Computed values

- AgCa2Br5 [No. 15]: PET-OMat-S (machine-learned potential) heat of formation -1.7 eV atom⁻¹